Simulation summary

tetragonal Ba₂GeSb₄S₁₀ [P4₂/mbc, no. 135], Al replacing Ge (AlGe), growth conditions giving the lowest defect formation energy
functional: r2SCAN+rVV10 with HSE06 band edges
formation energy with Fermi level at valence band top (charge +1): 1.39 eV
formation energy with Fermi level at valence band top (charge 0): 1.07 eV
formation energy with Fermi level at valence band top (charge -1): 1.10 eV